Calculated properties

Calculations on the etch step Cl2(g) → Cl (on the site's neighbour Si) + Cl (on the site's own Si), with the surface's Si-Si (the named bond) parted (the first reaction of Cl2 near the Si-Si dimer bond of (*O)(*Si)(*SiCl)SiCl; O inserted in one of its back bonds) on Cl-Si(100) surface (2×1, 1 Cl on each dimer atom) (cell area 1.18 nm²) with RPBE//r2SCAN+rVV10 (remark: r2SCAN+rVV10 missed its lab check on barriers; another bond may react more easily) yield an Ea (from the adsorbed state) of 1.06 eV, a relative TS energy (separated reactants = 0) of 1.18 eV, a backward activation energy Ea,b of 1.96 eV and an overall barrier height (largest energy of any state relative to any preceding state) of 1.18 eV. With PBEsol on rescaled r2SCAN geometries (VASP), we obtain for interstitial sodium at an intrinsic stacking fault on the (111) plane of InP (F-43m, No. 216) (in the q = +1 charge state) (remark: not checked against measurements; uncertain by about 0.005 eV from the potential step across the fault) a minimum segregation energy over sites in the planar fault, for the side of the polar fault on which the defect has the lower energy, negative if bound to the fault of -0.293 eV. Calculations on F in an interstitial position in As2Se3 (C2/m, No. 12) with DFT-HSE06 yield a r_min(F–As), charge state q = +1 of 1.77 Å and a r_min(F–As), charge state q = -1 of 1.80 Å. With r2SCAN+rVV10, we obtain for a (110) superlattice of rutile TiO2 and SiO2 (3 and 1 cation planes in turn, stress-free, space group Pmma) (remark: not checked against measurements; functionals give different space groups) an effective coordination number (ECoN) of Si of 5.4, a maximum deviation of silicon from its ideal crystallographic position of 0.18 Å and a maximum deviation of oxygen from its ideal crystallographic position of 0.16 Å. Calculations on S on the O site complexed with C on the O site in m-HfO2 (charge +1, at a 3-fold site of O, C1 symmetry, local vibrational mode: the only one, shared by the defect's C and S) with DFT-r2SCAN (remark: may lie within the host's longitudinal optical band) yield a fractional contribution of the defect's carbon atom to the kinetic energy of the mode of 0.76 and a fractional contribution of the defect's sulfur atom to the kinetic energy of the mode of 0.19. With r2SCAN+rVV10, we obtain for the etch step *Zn + *OH + HBr(g) → *Zn-Br + H2O(g) (HBr turning OH into H2O, with its Br going to Zn; once the site has reacted with 1 HBr) on clean amorphous InGaZnO4 surface (1.16 nm² supercell) (remark: not checked against measurements; one patch of a glass that a learned potential made) a ΔE (separated reactants → separated products) of 0.46 eV. Calculations on an O atom (bonded to 1 In and 4 Zn; to 1 In and 3 Zn without the defect; 3.82 Å from the defect) at interstitial H (charge -1; as a hydroxyl; nearest metals Zn at 2.3 Å, Zn at 2.4 Å, Zn at 2.5 Å, Zn at 2.7 Å and Zn at 2.9 Å) in In-Zn-O in the amorphous phase (In:Zn at. ratio 1:3) with DFT-r2SCAN (remark: not checked against measurements; a learned potential made the glass; it may ionize in a larger cell; metals trap two of the electrons, and in HSE06 such forms are almost never as stable as charge +1; includes a lasting rearrangement of the glass; without the cell's charged background, about 0.2 eV higher per unit of positive charge; with the core hole its sign may differ) yield an O 1s binding energy shift without final-state effects, relative to the O average in the defect-free film of 0.41 eV and a defect-induced initial-state shift in the O 1s binding energy of the same atom of -0.03 eV. Calculations on LuGe2 (Cmcm) with RPBE + Boltzmann transport (remark: the same calculation in r2SCAN missed its lab check) yield a phonon-limited electrical resistivity along a at 373 K of 30.9 micro-ohm cm, a ρb(373 K), phonon-limited of 48.8 micro-ohm cm, a ρph along the c axis at 373 K of 21.2 micro-ohm cm and a directionally averaged electron-phonon resistivity at 373 K of 30.0 micro-ohm cm. With DFT (LDA), we obtain for a 3-layer stack of BN in Ab Bc Ca stacking (sites lettered from the bottom, anions in capitals, in an applied vertical field D/ε0, positive upward, atoms held fixed, steps are vacuum above minus below, without the applied field's own drop) (remark: not checked against measurements) a potential step at an applied field of 2 V/nm of 1548.8 mV. With r2SCAN-D4//ωB97X-D3(BJ), we obtain for the gas-phase dissociative ionization e⁻ + tBuCOOH → CH3C(CH2)(CH3)C(O)OH⁺ (rearranged) + H + 2 e⁻ (parent molecule: pivalic acid) a thermochemical threshold at 0 K of 10.78 eV. With DD-RSH-CAM, we obtain for Be on the C site in 3C-SiC (F-43m, No. 216) a r_min(Be–C), charge state q = +4 of 1.82 Å, a Be dopant offset from the lattice site at q = +4 of 1.90 Å, a r_min(Be–C), charge state q = +3 of 1.82 Å, a Be dopant offset from the lattice site at q = +3 of 1.90 Å, a r_min(Be–C), charge state q = +2 of 1.82 Å and a Be dopant offset from the lattice site at q = +2 of 1.88 Å. Calculations on the reaction [NiCl2]2(g) + 4 SiHCl3(g) → Ni2Si(s) + 3 SiCl4(g) + 4 HCl(g) with RPBE//rev-vdW-DF2 (remark: this method missed its lab check, putting depositions too far uphill) yield an electronic reaction energy ΔEr of -2.50 eV, a free energy change of the reaction at 200 °C, 1 bar of each gas of -3.15 eV, a free energy change of the reaction at 300 °C, 1 bar of each gas of -3.27 eV and a free energy change of the reaction at 400 °C, 1 bar of each gas of -3.40 eV. Calculations on Ir(CH2CHCH) adsorbed on IrAl(110) exposing both Al and Ir atoms with rev-vdW-DF2 yield a minimum adsorbate–surface Ir–Al distance of 2.38 Å, a nearest-neighbor distance from adsorbate Ir to surface Ir of 2.61 Å, a minimum adsorbate–surface C–Ir distance of 2.06 Å, a r_max(Ir–C), adsorbate-internal bonds of 2.18 Å, a r_max(C–H), adsorbate-internal bonds of 1.10 Å and a longest C-C bond length in the adsorbate of 1.44 Å. Calculations on an O atom (neighbours Zn at 1.89 Å (which has 4 O), Zn at 1.91 Å (5 O), In at 2.10 Å (6 O); 3.59 Å from the defect) at an O vacancy holding one H (charge -1; as H on metal; the missing O was bonded to 3 In and 1 Zn; nearest metals In at 1.7 Å, In at 2.1 Å, In at 2.5 Å, In at 2.7 Å and Zn at 3.7 Å) in amorphous mixed oxide of indium, gallium and zinc in the atomic proportions 3:1:2 with HSE06 on r2SCAN geometries (remark: such values missed their lab check; a learned potential made the glass; it may ionize in a larger cell; metals trap two of the electrons, and in HSE06 such forms are almost never as stable as charge +1) yield a ¹⁷O QCC (C_Q) of 3.72 MHz and a η (EFG) of 0.55. With rev-vdW-DF2//r2SCAN+rVV10, we obtain for the reaction [CH3O3S]* + HfCl4 → Cl* + [CH3O3S]HfCl3 at a full inhibitor layer of methanesulfonic acid (bound by MeSO3H + NH2* → CH3SO3* + NH3; 3.4 per nm²), less one molecule per cell, on a-Si3N4 slab terminated by NH2 (4.3 nm⁻²) and NH (4.3 nm⁻²) (surface cell area 1.16 nm²) (remark: not checked against measurements; its edge-sharing tetrahedra may be unusually reactive; one patch of a glass that a learned potential made; the slab has a lower form) an ETS − E(separated reactants) of 1.06 eV, an activation barrier relative to the adsorbed state of 2.07 eV, a ΔEr for forming the adsorbed products from the non-interacting reactants of 0.70 eV and a reaction energy between isolated reactants and isolated products of 0.43 eV. Calculations on oxygen atom replacing selenium in a free-standing GaSe monolayer with DFT-HSE06 (remark: a lower bound, as the guest's own compounds aren't counted; not checked against measurements) yield an E_form of the neutral defect, Ga-rich, O reference: O2 gas of -2.47 eV and an E_form of the neutral defect, Se-rich, O reference: O2 gas of -1.05 eV. With LAK on r2SCAN geometries, we obtain for an O atom (neighbours Ga at 1.90 Å (which has 3 O), In at 2.14 Å (5 O), In at 2.23 Å (6 O), In at 2.49 Å (6 O); 2.81 Å from the defect) at an O vacancy (charge +1; the missing O was bonded to 2 In and 1 Ga; nearest metals Ga at 2.0 Å, In at 2.3 Å, In at 2.4 Å, Ga at 2.9 Å and In at 3.5 Å) in In-Ga-O in the amorphous phase (In:Ga at. ratio 3:1) (remark: not checked against measurements; a learned potential made the glass; it may ionize in a larger cell; this form is never the stable one in HSE06) a ¹⁷O isotropic hyperfine coupling constant of -70.0 MHz, a smallest-magnitude principal component of the oxygen-17 hyperfine interaction of -63.2 MHz, a ¹⁷O hyperfine tensor eigenvalue of second-largest magnitude of -63.5 MHz and a ¹⁷O hyperfine coupling Azz (largest-magnitude principal value) of -83.2 MHz. Calculations on (0001)-oriented wurtzite Al0.67Sc0.33N between shorted (111)-oriented aluminum electrodes (8 cation planes thick, ordered alloy with zigzag chains of the rarer cation, fcc Al strained to fit the film, abrupt single-domain model, with 1/3 N removed and 1/3 O added for each outermost cation at its top interface, at the top electrode) with TASK on r2SCAN+rVV10 geometries (remark: the same calculation in r2SCAN+rVV10 missed its lab check; an electrode reconstructed; includes any change in the interface's bonding) yield a change in electron Schottky barrier height on polarization reversal (P away from minus toward the electrode) of 0.45 eV. With rev-vdW-DF2, we obtain for HCN* on Al-terminated Al3Ta(110) (remark: this method missed its lab check) an E_ads (negative if bound) of -1.33 eV and a formation energy referenced to gas-phase CH4, NH3 and H2 of 1.88 eV. With RPBE, we obtain for Mo/Mo(211), single adatom (remark: the same calculation in r2SCAN+rVV10 missed its lab check on barriers) a lowest hopping diffusion barrier of 0.606 eV, a hopping barrier in the direction with the second-lowest diffusion barrier of 2.087 eV and an Ea (exchange mechanism, adatom with surface atom) of 1.103 eV. Calculations on Si in an interstitial position in GaSb with DFT-HSE06 (remark: an unsure finite-size correction; a lower state may be missing; a charge may not be stable; this method missed its lab check on levels) yield an E_ZPL (hole capture, initial charge +1) of 0.59 eV, an E_rel (h⁺ capture at q = +1) of 0.26 eV, an average phonon energy ⟨ħω⟩ for hole trapping at a defect of charge +1 of 19 meV, a lower bound on the Huang–Rhys factor S for hole capture in charge state +1 of 14.0, a classical barrier for nonradiative hole capture in charge state +1 of 0.10 eV and a PL band maximum ħω_max for radiative capture of a VBM hole in charge state +1 of 0.33 eV. Calculations on Ta_Al at the Σ3 (112)[1-10] STGB in CsCl-type NiAl (A = 0.80 nm² per solute) with DFT-r2SCAN (remark: not checked against measurements) yield a ΔW_sep per solute atom (Rice-Wang), solute at the most stable site of either fracture surface, negative for embrittlement of -0.32 eV, a ΔW_sep per unit area with the solute on its preferred fracture surface, at the most stable site of -0.06 J/m² and a solute segregation energy to the free surface of NiAl, substitutional bulk reference, most favourable site on either fracture surface (negative favours segregation) of -0.39 eV. With DD-PBE0 on HSE06 geometries, we obtain for a vacancy of O in α-quartz GeO2 (P3121) (charge +1, spin 1/2, about C1 symmetry, nucleus: Ge with 3 O at 1.76 to 1.77 Å, with the most spin) (remark: this charge is never the stable one; the isotropic part lacks core polarization) a ⁷³Ge isotropic HF parameter a of -640 MHz and a ⁷³Ge dipolar hyperfine constant T (A∥ = a_iso + 2T) of -23.0 MHz. With ωB97M-V//ωB97X-D3(BJ), we obtain for gas-phase fragmentation of the SiHCl2I⁻ anion to I⁻ and neutral SiHCl2 (remark: not checked against measurements) a fragmentation energy at 0 K of 1.12 eV. Calculations on sphalerite-type AlN with Mg and Hf occupying 25% and 25% of the cation sublattice, respectively (zero stress, one Al24Mg12Hf12N48 special quasirandom structure (SQS)) with DFT (LDA) (remark: not checked against measurements) yield an a of 4.555 Å. Calculations on the gas-phase protonolysis TS for MoO2I2 + CH3OH → MoO2(CH3O)I + HI (reaction path with spin multiplicity 1) with ωB97X-D3(BJ) yield a d(H–I) of the forming bond of 1.76 Å and a MBO of the forming H–I bond of 0.70. With r2SCAN+rVV10, we obtain for a free-standing (-111) film of 6 cation layers cut from monoclinic (P21/c) HfO2 (bare, doped with 1 Zr for Hf per 44 Å² cell, dopants in the outermost cation layer) (remark: not checked against measurements) an average effective coordination number of Zr of 5.2, a ⟨d_bond⟩ of Zr of 2.101 Å, an average Bader effective charge of Zr of 2.64 e and an avg. bond-vector change (far from dopants) of 0.00 Å. With transition-state theory on ωB97M-V//r2SCAN+rVV10, we obtain for the reaction O-H* + GaMe3 → O-GaMe2* + CH4 (GaMe3 = trimethylgallium) on a-SiO2 (4.1 OH/nm²) (supercell area 1.45 nm², p_gas = 10 Pa) (remark: r2SCAN+rVV10 missed its lab check on sticking probabilities; one patch of a glass that a learned potential made; the slab has a lower form) an Arrhenius activation energy of the reaction from the adsorbed state at 250 °C of 0.46 eV, a log10[k(250 °C)/s⁻¹] for the adsorbed precursor state reacting of 8.2, a log10 kr (reverse reaction, kr in s⁻¹) at 250 °C of -3.0 and a base-10 logarithm of the reactive sticking coefficient, 250 °C of -3.1. With ωB97M-V//ωB97X-D3(BJ), we obtain for gaseous CHBr (name: bromomethylene) (remark: a ground state's spin is unsure) a ΔE_relax (cation, neutral geometry → cation geometry) of -0.62 eV and an energy change of the anion on relaxation from the neutral geometry of -0.26 eV. With ωB97M-V/SMD//B3LYP-D4, we obtain for the aqueous cleavage of the Si-N bond of Si(NH2)3-NHSi(NH2)3 (a cluster model of silicon nitride) by H3PO4 (3 further explicit waters, etchant at 1 mol/L, associative path) (remark: this method missed its lab check; the change with temperature is unreliable; probably overstates the barrier, as another protonated group would leave first; ωB97M-V's Si-N barriers are far below those from measured etch rates) a ΔG‡(80 °C, largest rise from reactants or any earlier minimum) of 37.0 kJ/mol, a log10 of the reaction rate per bond in 1/s from the Eyring equation at 80 °C with 1 M etchant of 7.4, a ΔG‡(160 °C, largest rise from reactants or any earlier minimum) of 37.5 kJ/mol and a log10 of the reaction rate per bond in 1/s from the Eyring equation at 160 °C with 1 M etchant of 8.4. Calculations on a free-standing 1.24 nm thick (111) film of NiSi2 (Fm-3m) (12 atomic layers, both faces Si-terminated and cut 0.78 Å above the next Ni layer, with 8 O atoms/nm² adsorbed in an ordered layer on the top face) with PBEsol on rescaled r2SCAN geometries (remark: this method missed its lab check on elements' work functions) yield a WF (avg. of top and bottom faces) of 5.47 eV. With r2SCAN+rVV10//rev-vdW-DF2, we obtain for AlH(CH3)2I adsorbed on Al3Sc(111) exposing both Al and Sc atoms (remark: the same calculation in rev-vdW-DF2 missed its lab check; some starts fell apart, so it may be short-lived) a ΔE_form (ref. Al(s), CH4(g), HI(g), H2(g)) of -1.49 eV.